DFT results

Pt$_2$Cu, thin film exposing the (001) face, around 11 Å in thickness / vdW-DF3-opt1 / density of states within about 0.2 eV of the Fermi level: 1.429 states/eV per atom
AlB2-type titanium diboride (10$\bar{1}$1) surface (P6/mmm), 8.1 Å thick / LDA / density of states within about 0.2 eV of the Fermi level: 0.257 states/eV per atom
YCo$_2$Si$_2$ (I4/mmm) / r2SCAN / density of states within about 0.2 eV of the Fermi level: 0.456 states/eV per atom
YAu2Ga2 (I4/mmm), (100) surface, 7.9 Å film / HSE06 / density of states within about 0.2 eV of the Fermi level: 0.510 states/eV per atom
Fe$_5$Al$_4$Si (P4/mmm) / PBEsol+SOC / density of states within about 0.2 eV of the Fermi level: 1.010 states/eV per atom / largest spin moment on one atom: 0.756 μB / largest orbital moment on one atom, in size: 0.041 μB
Hf$_3$Au$_2$CuAl$_3$ (10$\bar{1}$0) surface (P$\bar{6}$2m), 11.6 Å thick / HSE06 / density of states within about 0.2 eV of the Fermi level: 0.454 states/eV per atom
Ru3Rh (Imm2) / r2SCAN+SOC / density of states within about 0.2 eV of the Fermi level: 0.866 states/eV per atom / mean Fermi velocity: 5.268 10⁵ m/s
BaNi3 (R-3m), (11-20) surface, 12.2 Å film / HSE06 / density of states within about 0.2 eV of the Fermi level: 0.443 states/eV per atom
InSn$_3$Bi (010) surface (P2$_1$/m), 6.0 Å thick / PBEsol / density of states within about 0.2 eV of the Fermi level: 0.451 states/eV per atom
Cs$_2$TlMnCl$_6$, thin film exposing the (110) face, thickness t ≈ 8 Å (ordered-cell indices), Br substitution at the outermost Cl sites / PBEsol / density of states within about 0.2 eV of the Fermi level: 0.334 states/eV per atom / spin polarisation near the Fermi level: 100 % / largest spin moment on one atom: 3.636 μB
Y$_5$IrZn$_4$ (110) surface (P4/mmm), 7.4 Å thick / r2SCAN+SOC / density of states within about 0.2 eV of the Fermi level: 0.809 states/eV per atom
SrZn3 (Pmmn), (100) surface, 10.7 Å film / HSE06 / density of states within about 0.2 eV of the Fermi level: 0.410 states/eV per atom
NbMoSe4 (C2/m), sheet, 3 layers / r2SCAN+D3(BJ) / density of states within about 0.2 eV of the Fermi level: 0.547 states/eV per atom
Mo (Pm-3n), (001) surface, 3.1 Å film / MS0 / density of states within about 0.2 eV of the Fermi level: 0.903 states/eV per atom
CaRu$_2$CP (Cmcm) / r2SCAN / density of states within about 0.2 eV of the Fermi level: 0.416 states/eV per atom
W$_5$Cr (C2/m) / LDA / density of states within about 0.2 eV of the Fermi level: 0.558 states/eV per atom
PtCu (001) surface (I4$_1$/amd), 15.2 Å thick / r2SCAN / density of states within about 0.2 eV of the Fermi level: 0.978 states/eV per atom
FeCo2 (C2/m), (001) surface, 4.0 Å film / r2SCAN / density of states within about 0.2 eV of the Fermi level: 0.781 states/eV per atom / spin polarisation near the Fermi level: -61.12 % / largest spin moment on one atom: 3.018 μB
Ni$_6$SbTe$_2$ (100) surface (I4mm), 5.6 Å thick / BEEF-vdW / density of states within about 0.2 eV of the Fermi level: 0.922 states/eV per atom
IrPt (R-3m), (10-11) surface, 9.5 Å film / optB88-vdW / density of states within about 0.2 eV of the Fermi level: 1.436 states/eV per atom
YScAsTe (R3m) / HSE06 / density of states within about 0.2 eV of the Fermi level: 0.450 states/eV per atom / mean Fermi velocity: 4.285 10⁵ m/s
Nb$_3$Ge$_2$ (P4/mbm) / PBEsol / density of states within about 0.2 eV of the Fermi level: 0.625 states/eV per atom / shear modulus (Hill average): 96.54 GPa / Young's modulus (Hill average): 248.0 GPa / elastic constant C11: 296.0 GPa / elastic constant C12: 160.1 GPa / elastic constant C13: 135.3 GPa
NiFe (I41/amd), (110) surface, 9.9 Å film / BEEF-vdW / density of states within about 0.2 eV of the Fermi level: 1.119 states/eV per atom / spin polarisation near the Fermi level: -69.42 % / largest spin moment on one atom: 2.984 μB
ZrSi2 (Cmcm), (100) surface, 5.5 Å film / HSE12s / density of states within about 0.2 eV of the Fermi level: 0.642 states/eV per atom